Magnéli phase V6O11
functional: r²SCAN+U
nearest-neighbour bond length d(V–O): 1.71 Å

AuRbSe [Cmcm, no. 63], H in an interstitial position (H_i), optimal growth conditions for forming the defect
functional: r²SCAN+rVV10 with HSE06 band edges
ΔEf(q = +1) with the Fermi energy at the VBM: 0.97 eV
ΔEf(q = 0) with the Fermi energy at the VBM: 2.08 eV
ΔEf(q = -1) with the Fermi energy at the VBM: 3.27 eV

cubic BN, vacancy–vacancy defect pair (v_N–v_B)
functional: r2SCAN meta-GGA
lowest obtained energy ΔE_min at 2.99 Å defect spacing and charge 0, measured from the closest-pair configuration: 1.93 eV

Ca4(CN2)N2 [Pnma], Si on N's site, site 4c at 0.45 0.25 0.13, in the growth that favours it most
functional: r²SCAN with HSE06 band edges
remark: further charges may be stable
ΔHf (EF = E_VBM + Eg/2): 3.89 eV